With PBE0, we obtain for kesterite CZTSe a theoretical E_LUMO − E_HOMO of 1.405 eV.
With r²SCAN, we obtain for SrNbO3 [R-3c] (remark: doubtful) a D(E) averaged from about 0.4 eV below to about 0.4 eV above E_F of 0.297 states/eV per atom.
Calculations on Cu substituting for Al (site 2 of 5) in CoAl7 [P2/m] (1 in 28) with r²SCAN yield a cell parameter a of 4.672 Å, a cell parameter along the b axis of 2.813 Å, a lattice constant c of 8.962 Å, a doped-site bond distance d_avg, averaged over the 12 nearest neighbours of 2.772 Å and an atomic volume change ΔΩ/Ω_0 of -1.017 %.
Calculations on Va_La^0 in LaRhAsO [P4/nmm, No. 129] (32 atoms per supercell) with rMS-RPBEl yield a D(E) averaged from about 0.4 eV below to about 0.4 eV above E_F of 0.359 states/eV per atom.
With SevenNet-l3i5+D3(BJ) (machine-learned potential), we obtain for a sheet of PtOF2 [Pca21] (2 layers) a cleaving energy of 0.1 J m-2.
With vdW-DF-C09, we obtain for a (10-11)-oriented surface of FeRh4Si2 [R-3m, No. 166] (10.4 Å slab) (remark: doubtful: it includes the strain energy of another functional's geometry) a surface energy γ of 2.6 J m-2.
With MACE-MPA-0 (machine-learned potential), we obtain for La8Co3Pd [R-3m, No. 166] an elastic stiffness constant C44 of 14.43 GPa, a maximum zone-centre vibrational frequency of the computational cell of 151.5 1/cm, a ν (Hill average) of 0.329, a polycrystalline longitudinal sound velocity of 2.680 km/s, a transverse sound velocity v_t of the polycrystalline aggregate of 1.354 km/s and a Debye temperature Θ_D from the average sound velocity of 144.3 K.
With optPBE-vdW, we obtain for Al3PAs2 [C2, No. 5] a hole effective mass m_h* harmonically averaged over directions of 0.282 m0.
Calculations on a (010)-oriented surface of double perovskite Sr2LuBiO6 (8.9 Å slab) with GGA-PBEsol yield an ionization potential of 5.6 eV.
With HSE, we obtain for a (001)-oriented surface of Pb2RuBiO6 [P21/c, No. 14] (16.6 Å slab) (remark: not the ground state) a surface energy γ of 0.3 J m-2.
With r²SCAN, we obtain for a (100)-oriented surface of YNiP2 [I-4m2, No. 119] (5.7 Å slab) a surface energy γ of 1.7 J m-2.
Calculations on MgCd5SeTe5 [Pm, No. 6] with GGA-PBEsol yield a theoretical largest eigenvalue gap in the neighborhood of the Fermi level of 0.703 eV and a theoretical E_LUMO − E_HOMO of 0.703 eV.